ωB97M-V/SMD//B3LYP-D4 with no outer waters gives aqueous-phase C₃H₄NS⁺ (singlet; ligand, in any protonation state: thiazole) an energy of the highest occupied molecular orbital of -10.525 eV, a lowest unoccupied molecular orbital (LUMO) energy (state may be diffuse) of 0.057 eV, a continuum solvation energy of -249.9 kJ/mol and a dipole moment about the center of mass of 4.07 D. ωB97M-V/SMD//B3LYP-D4 with no outer waters gives aqueous-phase [Ir(NH₃)₂(H₂O)₄]3+ (singlet octahedral complex) an energy of the highest occupied molecular orbital of -10.366 eV, a lowest unoccupied molecular orbital (LUMO) energy (state may be diffuse) of 0.301 eV, a continuum solvation energy of -1932.4 kJ/mol and a dipole moment about the center of mass of 3.75 D.